As substituting for Si complexed with antisite Si on the C sublattice in 4H-SiC (4H polytype, charge 0, spin 1/2, on the hexagonal site of C and the quasi-cubic site of Si, about Cs symmetry, nucleus: Si with 4 C at 1.86 to 1.89 Å, 2.81 Å from the atom with the most spin, mean of 2 alike) was studied in r2SCAN on HSE06 geometries (remark: this charge is never the stable one; the isotropic part lacks core polarization), where its ²⁹Si isotropic hyperfine coupling constant equals -16.0 MHz and its ²⁹Si anisotropic hyperfine parameter b (with A∥ = a + 2b) equals -0.47 MHz.

C on Si's site next to Te on Si's site in diamond cubic Si in Fd-3m (charge +1, spin 1/2, about C3v symmetry, nucleus: Si with 4 Si at 2.34 to 2.41 Å, 3.76 Å from the atom with the most spin, mean of 6 alike) was studied in PBEsol on HSE06 geometries (remark: sensitive to the k-mesh; the isotropic part lacks core polarization), where its ²⁹Si isotropic hyperfine coupling constant equals -5.67 MHz and its ²⁹Si anisotropic hyperfine parameter b (with A∥ = a + 2b) equals -1.01 MHz.

Within DD-PBE0 on HSE06 geometries, Si on N's site next to Ti on Si's site in beta-Si3N4 in P63/m (charge +3, spin 1, on the N site with 3 Si at a mean 1.74 Å, about Cs symmetry, nucleus: Si with 4 N at 1.72 to 1.80 Å, 3.67 Å from the atom with the most spin, mean of 2 alike) (remark: the isotropic part lacks core polarization) is found to have a ²⁹Si isotropic hyperfine coupling constant of -2.76 MHz and a ²⁹Si anisotropic hyperfine parameter b (with A∥ = a + 2b) of -0.42 MHz.

Mn on Hf's site in HfSiO4 in I41/amd (charge -2, spin 5/2, about D2d symmetry, nucleus: Si with 4 O at 1.60 to 1.64 Å, 3.0 Å from the atom with the most spin, mean of 2 alike) was studied in PBEsol on HSE06 geometries (remark: the isotropic part lacks core polarization), where its ²⁹Si isotropic hyperfine coupling constant equals 0.23 MHz and its ²⁹Si anisotropic hyperfine parameter b (with A∥ = a + 2b) equals -0.53 MHz.

Within HSE, Co substituting for Si in orthorhombic Si2N2O in #36 (charge +1, spin 3, about C1 symmetry, nucleus: Si with 1 O at 1.61 Å and 3 N at 1.71 to 1.75 Å, 3.09 Å from the atom with the most spin) (remark: the isotropic part lacks core polarization) is found to have a ²⁹Si isotropic hyperfine coupling constant of 3.46 MHz and a ²⁹Si anisotropic hyperfine parameter b (with A∥ = a + 2b) of -0.36 MHz.

Within PBEsol on HSE06 geometries, Au on Si's site in zinc-blende SiGe in F-43m (an ordered alloy, charge +1, spin 1, about C1 symmetry, nucleus: Si with 4 Ge at 2.38 to 2.41 Å, 3.96 Å from the atom with the most spin, mean of 2 alike) (remark: the ground state is unsure; the isotropic part lacks core polarization) is found to have a ²⁹Si isotropic hyperfine coupling constant of -5.43 MHz and a ²⁹Si anisotropic hyperfine parameter b (with A∥ = a + 2b) of -1.82 MHz.